Calculated properties

r2SCAN+rVV10 predicts that a surface Hf atom (bonded to 3 O and 3 F, and to O of the adsorbate; 2.7 Å below the adsorbate-free surface's top heavy atom) beside intact adsorbed H2O on amorphous HfO₂ surface at a coverage of 6.7 F atoms per nm² (coverage = 0.84/nm2) (remark: one small patch, and a learned potential made the glass; the surface is metastable, as it has a lower form; a bond of the surface opens) has a shortest bond length Hf-O of 1.97 Å, a longest bond length Hf-O of 2.03 Å, a shortest bond length Hf-F of 2.20 Å, a longest bond length Hf-F of 2.24 Å and a bond length Hf-O (to the adsorbate) of 2.25 Å.